Calculated properties

We ran ωB97M-V/SMD//B3LYP-D4 on the aqueous oxidation of the Si-Si bond of SiF3-SiH2CH3 (a cluster model of carbon-doped silicon) by HO2⁻ (explicit solvation by 3 extra waters, 1 molar etchant, oxidation in more than one elementary step) (remark: this method missed its lab check; the change with temperature is unreliable; another path, with a much lower barrier, may be taken instead) and found that its maximum Gibbs energy rise from the reactants or any minimum to a later transition state at 80 °C is 36.2 kJ/mol and its log₁₀(k$_{TST}$/s⁻¹) per bond (80 °C, [etchant] = 1 M) is 7.5. When the gas-phase reaction Ta(N(CH$_3$)$_2$)5 + CH$_3$OH → Ta(N(CH$_3$)$_2$)4(CH$_3$O) + HN(CH$_3$)$_2$ is calculated with r2SCAN-D4//ωB97X-D3(BJ) (remark: the same calculation in ωB97M-V missed its lab check on transition metals' reaction enthalpies), the Δ$_r$H(298 K) is -63.6 kJ/mol. We ran PBEsol ΔSCF on HSE06 geometries on an O atom (bonded to 1 Ga at 1.97 Å, 2 Zn at 1.98 to 2.06 Å and 1 In at 2.14 Å; 2.6 Å from the defect's centre; 3.5 Å into the amorphous InGaZn4O7 from the interface) at an O vacancy (charge 0; 2.7 Å into the amorphous InGaZn4O7 from the interface) in a stack of bilayer of a-HfO$_2$ on top of a-InGaZn$_4$O$_7$ (remark: atoms' shifts narrowly missed their lab check; one small model of the interface) and found that its O 1s CLS vs. the same atom with the defect absent is -0.28 eV, its initial-state O 1s binding energy shift relative to the same atom in the defect-free structure is -0.02 eV and its O 1s ΔBE, final-state part (with defect minus without, same atom) is -0.26 eV. When the etch step (*O)3SiF + HCl(g) + H2O(g) → (*O)2SiClF + *OH + H2O(g) (HCl breaking the Si-O back bond, with H2O as the proton's relay) on α-cristobalite SiO$_2$ cut along the (101) plane and hydroxylated to 4.9 Q³ Si–OH groups per nm² (1.63 nm² surface cell) is calculated with HSE06-D3(BJ)//r2SCAN+rVV10 (remark: r2SCAN+rVV10 missed its lab check on barriers; a higher saddle may lie on the way; a proton is already shared or passed in the adsorbed state), the forward barrier from the adsorbed state is 1.95 eV. We ran HSE06 at r2SCAN's lattice on the B-P pair (B$_{Si}$–P$_{Si}$) in beta-silicon nitride (P6$_3$/m, #176) (charge +1, C1 symmetry, local vibrational mode: the 2nd highest of 2 found about its light atoms, in a phonon gap) (remark: its lab check passed, but had no case like this; the defect has a further local mode, which wasn't calculated; may lie within the host's longitudinal optical band) and found that its harmonic vibrational frequency (84-site supercell, single k-point) is 773 cm^-1. We ran HSE06 on r2SCAN geometries on an O atom (bonded to 1 In and 3 Zn; 3.60 Å from the defect) at interstitial H (charge +1; as a hydroxyl; nearest metals Zn at 2.2 Å, Zn at 2.4 Å, Zn at 2.4 Å, Zn at 2.7 Å and In at 2.7 Å) in amorphous oxide of In and Zn in the atomic ratio 1:5 (remark: such values missed their lab check; a learned potential made the glass; includes a lasting rearrangement of the glass; the sign means little, as η is near 1) and found that its nuclear quadrupole coupling constant C_Q of ¹⁷O is 2.47 MHz. When H_i in a-Ga-Zn-O (Ga:Zn = 1:5) (sample average) is calculated with DD-PBE0 (remark: a learned potential made the glass; not checked against measurements; some of its traps are shallow in r2SCAN, and may ionise in a larger cell), the thermodynamic (+1/-1) level measured downwards from the conduction band minimum, with the site optimized separately for each charge state is -0.05 eV. When vacancy-mediated migration of Mo in cubic RuSi (ruthenium monosilicide) (Pm$\bar{3}$m, #221) (replacing silicon, with a silicon-site vacancy as its partner) is calculated with r2SCAN meta-GGA (remark: not checked against measurements), the binding energy of the solute–vacancy pair (positive values mean binding) is 0.18 eV. We ran r2SCAN+rVV10 on a shorted capacitor of tetragonal (P4mm) BaTiO3 (001) between Cr(001) electrodes (16 cation planes thick, ending in TiO2 below and BaO above, bcc Cr strained to fit the film, abrupt single-domain model, polarized away from the top interface, planes counted from the interface that the polarization points away from) (remark: not checked against measurements) and found that its average cation charge from Bader analysis in cation layer 7 is 1.56 e, its average cation charge from Bader analysis in cation layer 8 is 2.28 e, its average cation charge from Bader analysis in cation layer 9 is 1.56 e, its average cation charge from Bader analysis in cation layer 10 is 2.28 e, its average cation charge from Bader analysis in cation layer 11 is 1.56 e and its average cation charge from Bader analysis in cation layer 12 is 2.28 e. We ran HSE06 on r2SCAN geometries on a Ga atom (neighbours O at 1.81, 1.86 and 1.88 Å; H at 1.58 Å; nearest metal Ga at 2.90 Å; 1.58 Å from the defect) at an O vacancy holding one H (charge 0; as H on metal; the missing O was bonded to 1 In and 2 Ga; nearest metals Ga at 1.7 Å, In at 2.1 Å, Ga at 2.4 Å, In at 3.0 Å and Ga at 3.6 Å) in amorphous In-Ga oxide (In:Ga = 1:2) (remark: a learned potential made the glass; it may ionize in a larger cell; this form is never the stable one in HSE06) and found that its s contribution to the local spin moment in the PAW sphere is 0.007 electrons, its n$_p$↑ − n$_p$↓ within the atomic PAW sphere is 0.014 electrons and its l = 2 spin population in the atom's PAW augmentation sphere is 0.003 electrons. When the gas-phase dissociation B(NH2)(NHtBu)2 → B(NHtBu)2 + NH2 is calculated with r2SCAN-D4//ωB97X-D3(BJ) (remark: not checked against measurements), the dissociation energy at 0 K is 4.79 eV. We ran r2SCAN meta-GGA on the S-vacancy pair (S$_{As}$–V$_{As}$) in ZB gallium arsenide (in the most stable geometry along its diffusion pathway) (remark: a rival form or path lies close; this method missed its lab check) and found that its P$_{min}$ (q = -2, E$_F$ at VBM), lowest principal value of the elastic dipole tensor P$_{ij}$ (P > 0 for expansion) is -13.2 eV, its intermediate principal value of the force dipole tensor (elastic dipole, positive for dilation of the crystal) in the -2 charge state, E$_F$ at the valence band top is -2.1 eV and its largest eigenvalue of the defect force-dipole tensor at charge -2, with the Fermi level at the valence band edge (positive when the defect expands the lattice) is 0.6 eV. We ran r2SCAN+rVV10 on rev-vdW-DF2 geometries on an ordered monolayer of the thiol C7H8S (R-SH → RS* + ½ H2, R = benzyl) on bare Ir(111) (5.24 molecules per nm², 2 per cell) (remark: not checked against measurements; a thicker slab probably binds a little more strongly) and found that its monolayer formation energy per molecule from the uncoated substrate and the vapor (negative values favorable) is -2.15 eV. When a C atom (bonded to 1 O at 1.52 Å and 3 Si at 1.89 to 1.93 Å; 2.1 Å from the defect's centre; 0.3 Å into the 4H-SiC from the interface) at interstitial H (charge +1; 1.3 Å into the amorphous SiO2 from the interface) in a stack of SiO2 on 4H-SiC(1-100) is calculated with PBEsol ΔSCF on HSE06 geometries (remark: atoms' shifts narrowly missed their lab check; one small model of the interface), the C 1s CLS vs. the same atom with the defect absent is 1.09 eV, the initial-state C 1s binding energy shift relative to the same atom in the defect-free structure is 1.08 eV and the C 1s ΔBE, final-state part (with defect minus without, same atom) is 0.01 eV. When F⁻-induced Si–Si bond scission in the silicon model cluster SiF$_3$–SiH$_2$F in water (associative alternative to the lowest reaction path identified, at 1 M etchant with 3 more explicit waters) is calculated with DLPNO-CCSD(T)/CBS//B3LYP-D4 plus ωB97M-V/SMD solvation (remark: this method missed its lab check; rough, as a constrained structure stands in for a saddle), the maximum Gibbs energy rise from the reactants or any minimum to a later transition state at 25 °C is 83.2 kJ/mol. When an O atom (bonded to 2 In and 2 Zn at 1.90 to 2.46 Å) in amorphous In-Zn oxide (In:Zn = 2:1) (defect-free, quenched sample 8) is calculated with r2SCAN meta-GGA (remark: such values missed their lab check; a learned potential made the glass), the nuclear quadrupole coupling constant C_Q of ¹⁷O is 3.21 MHz and the quadrupolar asymmetry parameter η$_Q$ is 0.50. When the reactant adduct in the vapor-phase protolysis step MoF$_5$ + HCOOH → Mo(HCOO)F$_4$ + HF (spin multiplicity 2) is calculated with PW6B95-D3(BJ)//ωB97X-D3(BJ) (remark: not checked against measurements), the relative enthalpy at 298 K (vs. separated reactants) is -107.5 kJ/mol. We ran HSE06 on r2SCAN geometries on F-43m AlAs containing 6.8×10²⁰ cm⁻³ of Zn_Al defects (3.12% of Al sites) (periodic dopants in charge state q = 0, undoped lattice parameters from r2SCAN, w/o SOC) (remark: not checked against measurements) and found that its penetration of the Fermi level into the valence band of the impurity-free host with as many holes in a uniform negative background is 0.153 eV. When the C-vacancy pair (C$_{B}$–V$_{N}$) in c-boron nitride (charge +1, spin 1/2, about C3v symmetry, nucleus: B with 3 N at 1.52 to 1.54 Å, 2.75 Å from the atom with the most spin, mean of 3 alike) is calculated with PBEsol on HSE06 geometries, the ¹¹B Fermi contact term A$_{iso}$ is 32.2 MHz, the ¹¹B anisotropic hyperfine constant b (A∥ = a + 2b) is 5.19 MHz, the boron-11 quadrupole coupling constant (QCC) is 1.70 MHz and the Voronoi spin population of the atom is 0.076 electrons. We ran r2SCAN+rVV10 on the etch step NF3(g) → F (on 1 Si) + NF2 (on 1 Ge) (NF3 breaking its N-F bond) on bare Si0.5Ge0.5(100), with buckled dimers (p(2×2)) (1.22 nm² cell) (remark: one random arrangement of the alloy) and found that its zero-point energy correction to the barrier relative to the adsorbed reactant is -0.03 eV, its zero-point correction to the barrier measured from the separated reactants is -0.01 eV, its zero-point energy term in the adsorption energy of the pre-reaction complex is 0.02 eV and its ZPE(product) − ZPE(separated reactants) is 0.01 eV. When the reaction 1/2 O2(g) → O(surface) on Ge(110) surface with each top-layer Ge bonded to one H, after 26.5 O/nm² are adsorbed (1.36 nm² surface cell) is calculated with HSE06//r2SCAN+rVV10 (remark: r2SCAN+rVV10 missed its lab check on metals; a rebuilt layer, which a real surface needn't reach), the average reaction energy from zero to this coverage is -2.47 eV and the average reaction energy from 17.7 per nm² to this coverage is -2.28 eV. When S on C's site next to interstitial H in 4H-SiC (P63mc) (on the quasi-cubic site of C, net spin 0 μB at charge +3 and 1 μB at charge +2) is calculated with HISS (remark: a lower electronic state was found; it has rearranged away from the named sites; one charge is never the lowest (negative U); the pair isn't bound at some charges; one vibration describes it poorly; such values missed their lab check), the Huang–Rhys factor S for relaxation in charge state +3 from the geometry of charge state +2 is 24, the effective harmonic phonon energy of the q = +3 potential energy curve in the +3/+2 configuration coordinate diagram is 129 meV and the effective harmonic phonon energy of the q = +2 potential energy curve in the +3/+2 configuration coordinate diagram is 86 meV. We ran HSE06 ΔSCF on r2SCAN geometries on an In atom (neighbours O at 2.09, 2.12, 2.14, 2.19, 2.21 and 2.47 Å; nearest metal Zn at 2.80 Å) in a-InGaZnO$_4$ (cooling rate 3 K/ps) (defect-free, melt-quenched sample 6) (remark: not checked against measurements; a learned potential made the glass) and found that its ΔBE(In 3d) relative to the In mean in the defect-free film is -0.29 eV. When an In atom (with a share of the trapped electrons; neighbours O at 2.12, 2.32, 2.41, 2.41, 2.53 and 2.64 Å; nearest metal In at 2.87 Å; 2.83 Å from the defect) at interstitial H (charge -1; as a hydroxyl; nearest metals In at 2.5 Å, In at 2.5 Å, Zn at 2.5 Å, In at 2.8 Å and In at 3.0 Å) in amorphous In-Ga-Zn-O (In:Ga:Zn = 4:1:1) is calculated with r2SCAN meta-GGA (remark: a learned potential made the glass; metals trap two of the electrons, and in HSE06 such forms are almost never as stable as charge +1; includes a lasting rearrangement of the glass), the excess s-electron population in the atomic sphere over that of the same atom in the absence of the defect is 0.12. We ran r2SCAN ΔSCF on r2SCAN+rVV10 geometries on a C atom (bonded to 3 H and C; C-C 1.53 Å; one of 2 alike) of intact adsorbed AlEt3 on bare W(110) (coverage 0.88 per nm²) (remark: its lab check passed, but had no case like this; at best metastable, as a reacted form is lower) and found that its binding energy of the C 1s photoemission line (zero at the Fermi level, calibrated using one measured line) is 284.63 eV. When a short-circuited TiC(111)/ZrO$_2$(001)/TiC(111) capacitor with a polar Pca2_1 film and Ti-terminated electrodes (film of 8 cation layers, rocksalt TiC strained to the film lattice, monodomain with sharp interfaces, P relative to cubic fluorite, layers numbered from one interface to the other in the direction of P) is calculated with r2SCAN+rVV10 (remark: not checked against measurements; the film became distorted at an interface), the average cation charge from Bader analysis in cation layer 7 is 2.53 e and the average cation charge from Bader analysis in cation layer 8 is 1.98 e. We ran HSE06 ΔSCF on an O atom (bonded to 3 Zr at 2.07 to 2.38 Å and 1 Hf at 2.15 Å; 2.4 Å from the defect's centre; 2.7 Å into the amorphous Hf0.5Zr0.5O2 from the SiO2/Hf0.5Zr0.5O2 interface nearest the channel's lower face) at an O vacancy (charge 0; 0.9 Å into the amorphous Hf0.5Zr0.5O2 from the SiO2/Hf0.5Zr0.5O2 interface nearest the channel's lower face) in a stack of Hf$_{0.5}$Zr$_{0.5}$O$_2$/SiO$_2$/Si(001) (remark: atoms' shifts narrowly missed their lab check; one small model of the interface; includes this model's interface dipole) and found that its shift in the oxygen 1s binding energy from its average in the interior of the amorphous SiO$_2$ on the channel's upper face in the structure without the defect is -0.98 eV. We ran optB88-vdW//rev-vdW-DF2 on the reaction Al(Me-amd)(C2H5)* → Al(C2H5)* + Me-amd* on Al/Cu-terminated θ-CuAl2(101) (Me-amd: N,N'-dimethylacetamidinate) (remark: the same calculation in rev-vdW-DF2 missed its lab check; DFT didn't follow the whole path) and found that its activation energy from the adsorbed reactant is 0.72 eV. We ran rev-vdW-DF2//r2SCAN+rVV10 on aniline adsorbed on bare amorphous Al2O3 (0.90 intact molecules per nm²) (remark: not checked against measurements; one small patch, and a learned potential made the glass) and found that its adsorption energy E$_{ads}$ (negative = exothermic) is -1.62 eV. When a Pd-on-Cd substitution in wurtzite cadmium selenide is calculated with r2SCAN+rVV10, the r$_{min}$(Pd–Se), charge state q = 0 is 2.51 angstrom, the Pd displacement from the ideal lattice site, charge state 0 is 0.11 angstrom, the r$_{min}$(Pd–Se), charge state q = -1 is 2.49 angstrom and the Pd displacement from the ideal lattice site, charge state -1 is 0.30 angstrom. When the reaction cyclo[CH(SiH$_3$)CHCHCHCH]* → (Cp)* + SiH$_3$* on Si-terminated ZrSi$_2$(021) (axes c < a < b) is calculated with rev-vdW-DF2 (remark: this method missed its lab check), the activation energy from the adsorbed reactant is 0.88 eV and the apparent activation barrier, referenced to the gas-phase reactant is -0.47 eV. We ran r2SCAN+rVV10 on a Cl atom (bonded to Si; accepting an H bond from O) of intact adsorbed SiCl4 on hydroxylated ($\bar{1}$11) surface of monoclinic ZrO$_2$ with 4.5 bridging OH groups per nm² (0.75 nm⁻² coverage) (remark: partly dissociated, with a bond stretched by over 18%; a bond of the surface opens) and found that its interatomic distance between bonded Cl and Si atoms is 2.19 angstrom, its H···A hydrogen-bond length (accepted from O) is 2.05 angstrom and its Δz above the uppermost heavy atom of the adsorbate-free surface is 1.4 angstrom.